First-principles data

Task: estimate the r²SCAN+rVV10 result for Ga2V4O9 (P-3c1).
Answer: shear modulus of elasticity 96 GPa and modulus of elasticity 253 GPa

Task: estimate the LDA result for BiSn₂Ga (No. 122).
Answer: shear modulus of elasticity 19 GPa and modulus of elasticity 51 GPa

Task: estimate the r²SCAN+U result for MoO₂ (molybdenum dioxide) (No. 62).
Answer: shear modulus of elasticity 78 GPa and modulus of elasticity 205 GPa

Task: estimate the r²SCAN result for Au₃Pd₄ (No. 12).
Answer: shear modulus of elasticity 30 GPa and modulus of elasticity 85 GPa